At the DFT-r2SCAN level, a suspended (110)-oriented film, 1.25 nm in thickness, of platinum dialuminide (Fm-3m) (6 atomic layers, 300 K, current along [1-10], by projection on atomic spheres) shows a share of the ballistic conductance (layer 1 from the top, Al/Pt) of 16.3 %, a share of the ballistic conductance (layer 2 from the top, Al/Pt) of 17.2 % and a share of the ballistic conductance (layer 3 from the top, Al/Pt) of 16.5 %.